Computed values

the reaction Si2H6* + F* → SiH3SiH2* + HF* on Si-terminated IrSi(011) (axes b < a < c) | RPBE//rev-vdW-DF2 (remark: the path may rise further; only an estimate, as no saddle converged) | activation energy relative to the separately adsorbed reactants 0.39 eV
reaction Ti(N(CH3)2)4* + H* → Ti(N(CH3)2)3* + HN(CH3)2* on Si-terminated C54-TiSi2(111) | rev-vdW-DF2 (remark: this method missed its lab check; a lower path, on which other bonds change too, may exist; the barrier may be far too high, as the path may not begin at the reactant's lowest pose; only an estimate, as no saddle converged) | activation energy relative to the separately adsorbed reactants 1.29 eV
CH3CH2C(O)CCHCHCH + O → CH3CH2C(O)CCHCHC + OH reaction with all species adsorbed on Co(0001) | RPBE//rev-vdW-DF2 | activation energy relative to the separately adsorbed reactants 1.14 eV
cyclo[CCH2CH2CHCCHCH2CH]* + O* → cyclo[CCCH2CH2CCHCH2CH]* + OH* on Ir(111) | rev-vdW-DF2 (remark: this method missed its lab check) | activation energy relative to the separately adsorbed reactants 1.29 eV